DFT results

## Si(100)-(2×1), with one H on each dimer atom, then modified (added HCl: 2.5 per nm²), recoil ejection of Cl from the surface, kick along the outward normal to the Cl atom, which has 1 Cl-Si bond to the surface and is outermost, 1.18 nm² cell at 0 K, one trajectory after a recoil of 4.792 eV
r2SCAN molecular dynamics results
out-of-plane kinetic energy of the chlorine atom at 10.2 fs: 4.23 eV
out-of-plane kinetic energy of the chlorine atom at 22.09 fs: 3.03 eV
out-of-plane kinetic energy of the chlorine atom at 35.26 fs: 1.82 eV
out-of-plane kinetic energy of the chlorine atom at 57.26 fs: 0.46 eV
out-of-plane kinetic energy of the chlorine atom at 118.86 fs: 0.17 eV
out-of-plane kinetic energy of the chlorine atom at 190.52 fs: 0.40 eV